Computed values

Crystal, Symmetry, experiment, Method, Result
Ta2O3, "R-3, rhombohedral", -, r²SCAN, density 10.00 g/cm^3; E_compound − E_competing phases 17 meV per atom; cohesion energy 7.48 eV/atom
Sm2SiO5, "C2/c, monoclinic", Sm2SiO5 (P21/c): density = 6.36 g/cm³, r²SCAN, density 6.02 g/cm^3